Computed values

Crystal  Symmetry  Theory  Result
WPd2Ag  P4/mmm  r2SCAN meta-GGA  formation energy -0.02 eV atom⁻¹
Tb4SiBr6  Pbam  r2SCAN+rVV10  worst-axis ρ0λ 884 ×10⁻¹⁶ Ω m²
Mn3O4F2  P1  r2SCAN+U  average electron effective mass 2.50 mₑ
yttrium iridium aluminum germanide YIrAl4Ge2  R-3m  r2SCAN meta-GGA  average interband ε₂ between 800 and 2500 nm 14
calcium magnesium sulfide CaMgS2  P4/mmm  r2SCAN meta-GGA  electron mass m* in the basal (ab) plane 0.40 mₑ; effective electron mass in the c direction 0.32 mₑ
Tl2TiCl4F2  C2/m  r2SCAN+rVV10  nearest-neighbour Ti–F distance 1.83 Å; nearest-neighbour Ti–Cl distance 2.37 Å; nearest-neighbour Tl–F distance 2.91 Å
CaCo2C2  I4/mmm  r2SCAN meta-GGA  Fermi-level DOS projected onto Ca 3d orbitals (per eV per Ca atom) 0.11; Fermi-level DOS projected onto Co 3d orbitals (per eV per Co atom) 0.28; Fermi-level DOS projected onto C 2p orbitals (per eV per C atom) 0.18
intermetallic Sc8CoIn3  P63mc  r2SCAN meta-GGA  density of electronic states at εF 0.21 per eV per atom
NiS2O6F2  P-3  r2SCAN+U+rVV10  EFG Vzz (F) 24.7 ×10²¹ V/m²; F-site field-gradient asymmetry parameter 0.00
barium zinc iridium oxide Ba4ZnIr2O10  Cmc21  r2SCAN meta-GGA  unsigned on-site spin magnetic moment (Ir, w/ SOC) 0.70 Bohr magnetons
intermetallic Ta6NbAl  Pm-3  r2SCAN meta-GGA  tantalum 5d occupation number per atom 4.0; centroid of the occupied Ta 5d PDOS (EF = 0) -1.85 eV; niobium 4d occupation number per atom 4.3; centroid of the occupied Nb 4d PDOS (EF = 0) -1.93 eV; aluminum 3p occupation number per atom 2.5; centroid of the occupied Al 3p PDOS (EF = 0) -2.81 eV
calcium copper silicide CaCu2Si  P63/mmc  r2SCAN meta-GGA  rigidity modulus 43.9 GPa; Young's modulus E 110 GPa; Poisson's ratio σ 0.25; density ρ 4.57 g/cm^3; bulk modulus 69.8 GPa; AU 2.2
intermetallic Ba3CaZn4  P4/mmm  r2SCAN meta-GGA  mean atomic volume 31.3 Å3/atom
Rb3B6O10Cl  R3m  r2SCAN meta-GGA  rubidium 4p occupation number per atom 6.0; band center ε_4p − E_VBM of occupied Rb states -8.18 eV; boron 2p occupation number per atom 1.1; band center ε_2p − E_VBM of occupied B states -5.44 eV; oxygen 2p occupation number per atom 4.9; band center ε_2p − E_VBM of occupied O states -3.24 eV
silver manganese iridium chloride AgMnIrCl6  P-31c  r2SCAN+U  unsigned on-site spin magnetic moment (Mn, w/ SOC) 4.49 Bohr magnetons
hafnium copper arsenide Hf2CuAs3  P-4m2  r2SCAN meta-GGA  hafnium 5d occupation number per atom 3.0; copper 3d occupation number per atom 9.7; centroid of the occupied Cu 3d PDOS (EF = 0) -3.17 eV; arsenic 4s occupation number per atom 1.6; centroid of the occupied As 4s PDOS (EF = 0) -11.10 eV; arsenic 4p occupation number per atom 3.7